Simulation summary

[r2SCAN+rVV10] GeRu2O7 (space group P21/m): maximum atomic magnetic moment μ_max = 1.05 Bohr magnetons, μ_0M_s = 0.00 T